low-density a-InGaZnO4 (ρ = 5.53 g/cm³), O atom (bonded to 2 In and 1 Ga; to 3 In and 1 Ga without the defect; 3.69 Å from the defect) at an O vacancy (charge 0; the missing O was bonded to 2 In and 1 Zn; nearest metals In at 1.6 Å, In at 1.9 Å, Zn at 3.4 Å, Zn at 3.4 Å and Zn at 3.5 Å) by LAK on r²SCAN geometries (remark: such values missed their lab check; a learned potential made the glass) -> ¹⁷O NMR quadrupolar coupling parameter C_Q 3.81 MHz